Computed values

tetragonal Nb₅Mn₃ (No. 123) by r²SCAN -> average QTAIM atomic volume of Nb 15.6 Å3, average QTAIM atomic volume of Mn 14.6 Å3
rhombohedral EuHf(SO₄)₃ (No. 161) by r²SCAN -> average QTAIM atomic volume of Eu 19.9 Å3, average QTAIM atomic volume of Hf 10.2 Å3, average QTAIM atomic volume of S 3.5 Å3, average QTAIM atomic volume of O 16.9 Å3
La3RuAl3Si2 (P-62m) by r²SCAN -> average QTAIM atomic volume of La 22.2 Å3, average QTAIM atomic volume of Ru 29.9 Å3, average QTAIM atomic volume of Al 14.7 Å3, average QTAIM atomic volume of Si 29.1 Å3
hexagonal Co₆Sn₄B (No. 194) by r²SCAN -> average QTAIM atomic volume of Co 12.1 Å3, average QTAIM atomic volume of Sn 19.6 Å3, average QTAIM atomic volume of B 7.0 Å3
monoclinic AsTe (No. 5) by r²SCAN+rVV10 -> average QTAIM atomic volume of As 25.3 Å3, average QTAIM atomic volume of Te 38.7 Å3
monoclinic Ca₂Au₂Ga₃ (No. 12) by r²SCAN -> average QTAIM atomic volume of Ca 14.0 Å3, average QTAIM atomic volume of Au 28.1 Å3, average QTAIM atomic volume of Ga 19.9 Å3
La3Cu2Zn2Si4 (Immm) by r²SCAN -> average QTAIM atomic volume of La 22.1 Å3, average QTAIM atomic volume of Cu 18.1 Å3, average QTAIM atomic volume of Zn 15.4 Å3, average QTAIM atomic volume of Si 21.7 Å3
Zr3Ni6As5 (Pmmn) by r²SCAN -> average QTAIM atomic volume of Zr 14.0 Å3, average QTAIM atomic volume of Ni 12.1 Å3, average QTAIM atomic volume of As 17.7 Å3
monoclinic RbSrTaSe₄ (No. 11) by r²SCAN+rVV10 -> average QTAIM atomic volume of Rb 29.0 Å3, average QTAIM atomic volume of Sr 20.0 Å3, average QTAIM atomic volume of Ta 15.8 Å3, average QTAIM atomic volume of Se 40.3 Å3
AuBi2 (Pa-3) by r²SCAN+rVV10 -> average QTAIM atomic volume of Au 25.4 Å3, average QTAIM atomic volume of Bi 29.0 Å3
rhombohedral Ba₃Pd₇In₂ (No. 166) by r²SCAN -> average QTAIM atomic volume of Ba 24.8 Å3, average QTAIM atomic volume of Pd 21.7 Å3, average QTAIM atomic volume of In 18.3 Å3
Rb6BrCl5 (C2/m) by r²SCAN+rVV10 -> average QTAIM atomic volume of Rb 29.0 Å3, average QTAIM atomic volume of Br 46.9 Å3, average QTAIM atomic volume of Cl 40.3 Å3
cubic AuCr₄Se₈ (No. 216) by r²SCAN -> average QTAIM atomic volume of Au 25.0 Å3, average QTAIM atomic volume of Cr 10.6 Å3, average QTAIM atomic volume of Se 27.0 Å3
hexagonal BaTl₂ (No. 194) by r²SCAN -> average QTAIM atomic volume of Ba 29.9 Å3, average QTAIM atomic volume of Tl 37.0 Å3
orthorhombic NiPd₃Sb₂ (No. 36) by r²SCAN -> average QTAIM atomic volume of Ni 12.5 Å3, average QTAIM atomic volume of Pd 17.2 Å3, average QTAIM atomic volume of Sb 18.4 Å3
orthorhombic Pd₅In (No. 65) by r²SCAN -> average QTAIM atomic volume of Pd 15.8 Å3, average QTAIM atomic volume of In 14.3 Å3
orthorhombic Y₆Ni₂Ga (No. 71) by r²SCAN -> average QTAIM atomic volume of Y 21.6 Å3, average QTAIM atomic volume of Ni 27.2 Å3, average QTAIM atomic volume of Ga 39.4 Å3
Ni2Ru2Ir5 (P-1) by r²SCAN -> average QTAIM atomic volume of Ni 9.8 Å3, average QTAIM atomic volume of Ru 12.7 Å3, average QTAIM atomic volume of Ir 14.9 Å3
Sc2Co3Si5 (C2/c) by r²SCAN -> average QTAIM atomic volume of Co 14.2 Å3, average QTAIM atomic volume of Si 14.4 Å3
rhombohedral Tl₂UTe₃O₁₂ (No. 166) by r²SCAN -> average QTAIM atomic volume of Tl 34.8 Å3, average QTAIM atomic volume of U 15.6 Å3, average QTAIM atomic volume of Te 9.1 Å3, average QTAIM atomic volume of O 15.2 Å3
trigonal YH₂Br (No. 164) by r²SCAN+rVV10 -> average QTAIM atomic volume of Y 13.7 Å3, average QTAIM atomic volume of H 8.0 Å3, average QTAIM atomic volume of Br 32.8 Å3
orthorhombic K₂BiMoO₄(PO₄) (No. 73) by r²SCAN -> average QTAIM atomic volume of K 20.9 Å3, average QTAIM atomic volume of Bi 16.1 Å3, average QTAIM atomic volume of Mo 11.6 Å3, average QTAIM atomic volume of P 2.8 Å3, average QTAIM atomic volume of O 17.6 Å3
cubic Ra₂LuBiO₆ (No. 225) by r²SCAN -> average QTAIM atomic volume of Ra 25.8 Å3, average QTAIM atomic volume of Lu 11.4 Å3, average QTAIM atomic volume of Bi 12.2 Å3, average QTAIM atomic volume of O 14.1 Å3
triclinic magnesium hexafluoroantimonate (No. 2) by r²SCAN+rVV10 -> average QTAIM atomic volume of Mg 4.6 Å3, average QTAIM atomic volume of Sb 8.2 Å3, average QTAIM atomic volume of F 14.1 Å3
tetragonal ZrFe₄As₂ (No. 136) by r²SCAN -> average QTAIM atomic volume of Zr 14.5 Å3, average QTAIM atomic volume of Fe 11.8 Å3, average QTAIM atomic volume of As 18.6 Å3
Tl2ZnSnF6 (R-3) by r²SCAN -> average QTAIM atomic volume of Tl 27.6 Å3, average QTAIM atomic volume of Zn 8.5 Å3, average QTAIM atomic volume of Sn 18.0 Å3, average QTAIM atomic volume of F 14.2 Å3
Heusler Co₂VAl by r²SCAN -> average QTAIM atomic volume of Co 15.8 Å3, average QTAIM atomic volume of V 9.6 Å3, average QTAIM atomic volume of Al 5.5 Å3
orthorhombic Ba₇SeS₅ (No. 63) by r²SCAN+rVV10 -> average QTAIM atomic volume of Ba 30.3 Å3, average QTAIM atomic volume of Se 46.9 Å3, average QTAIM atomic volume of S 36.7 Å3
TlSrVO4 (P212121) by r²SCAN -> average QTAIM atomic volume of Tl 25.9 Å3, average QTAIM atomic volume of Sr 16.9 Å3, average QTAIM atomic volume of V 7.2 Å3, average QTAIM atomic volume of O 15.3 Å3
tetragonal Sc₃Ru₂Ge (No. 123) by r²SCAN -> average QTAIM atomic volume of Sc 10.4 Å3, average QTAIM atomic volume of Ru 23.6 Å3, average QTAIM atomic volume of Ge 23.5 Å3
orthorhombic Ca₃Ni₂P₃ (No. 63) by r²SCAN -> average QTAIM atomic volume of Ca 13.4 Å3, average QTAIM atomic volume of Ni 16.8 Å3, average QTAIM atomic volume of P 24.8 Å3
hexagonal Zr₃Rh₂In₃ (No. 189) by r²SCAN -> average QTAIM atomic volume of Zr 14.8 Å3, average QTAIM atomic volume of Rh 22.3 Å3, average QTAIM atomic volume of In 23.7 Å3